First-principles data

Q: What does TASK give for Sr incorporated on the K sublattice (6-fold site) in K3NO3 (space group I4cm) (16.7% Sr doping)?
A: The M_tot per cell is 1.004 Bohr magnetons and the highest spin moment of any atom is 0.263 Bohr magnetons.

Task: estimate the DD-RSH-CAM result for Sn incorporated on the As sublattice in Rb2NaAs (space group P63/mmc) (on 1 of 8 sublattice sites).
Answer: M_tot per cell 1 Bohr magnetons

Q: What does GGA-PBEsol give for neutral He at an interstitial site in cupric selenate (space group C2/c) (periodic cell with 36 atoms)?
A: The M_tot per cell is 6 Bohr magnetons and the highest spin moment of any atom is 0.615 Bohr magnetons.

Q: What does r2SCAN+D3(BJ) give for Ru incorporated on the Bi sublattice (6-fold site) in dibismuth tetroxide (space group P-1) (on 1 of 12 sublattice sites)?
A: The M_tot per cell is 3 Bohr magnetons and the highest spin moment of any atom is 1.681 Bohr magnetons.

Q: What does r2SCAN meta-GGA give for Ge substituting for Fe in epsilon-FeSi (space group P213) (1 in 16) (remark: doubtful: the moment doesn't fit the electron count, so bands are partly filled on this k-mesh)?
A: The M_tot per cell is 10.66 Bohr magnetons and the highest spin moment of any atom is 1.704 Bohr magnetons.

Task: estimate the GGA-PBEsol result for a neutral Y monovacancy in a sheet of YInI6 (periodic cell with 32 atoms).
Answer: M_tot per cell 3 Bohr magnetons and highest spin moment of any atom 0.360 Bohr magnetons

Q: What does r2SCAN+rVV10 give for Cr incorporated on the Fe sublattice (site 1 of 4) in Fe4Co4PtNi (space group P4mm) (on 1 of 16 sublattice sites) (remark: doubtful)?
A: The M_tot per cell is 80.2 Bohr magnetons.

Q: What does r2SCAN+rVV10 give for Fe substituting for Ga in ScGa2AlN4 (space group Cmmm) (1 in 8)?
A: The M_tot per cell is 5 Bohr magnetons and the highest spin moment of any atom is 3.862 Bohr magnetons.